Calculated properties

| Formula | Space group | Functional | Remark | Formation energy [eV/atom] |
|---|---|---|---|---|
| YNiSiN | P4/nmm | BEEF-vdW | doubtful: it includes the strain energy of another functional's geometry | -1.09 |
| monoclinic Ga1 K2 O4 Sc1 | P2/m | RPA@r²SCAN | - | -2.47 |
| tetragonal Ag1 Rh2 Ru1 | P4/mmm | mBEEF | - | 0.14 |
| tetragonal Au1 Co1 Sn1 | I4/mmm | LAK | doubtful: it includes the strain energy of another functional's geometry | 0.38 |
| orthorhombic Ag2 Cs2 Hf1 Se4 | C222 | rSCAN | doubtful: it includes the strain energy of another functional's geometry | -1.15 |
| monoclinic F2 H4 K3 Na3 | Cm | r²SCAN+D3(BJ) | doubtful: it includes the strain energy of another functional's geometry | -1.15 |
| trigonal Cr1 N1 Ti2 | P-3m1 | r²SCAN | - | -0.89 |
| trigonal Cr1 Mo2 S2 Se4 | P3m1 | optB88-vdW | not the ground state; doubtful | -0.68 |